Computed values

TeSe2 in C2, no. 5, free-standing 2D crystal, 5 layers / DFT-LDA (remark: doubtful) / m_e*: 0.51 m_e
(010)-oriented Y2FeIrGa4 surface in Amm2, no. 38, 8.4 Å film / HISS (remark: not the ground state; doubtful: it includes the strain energy of another functional's geometry) / surface formation energy: 1.48 J m⁻²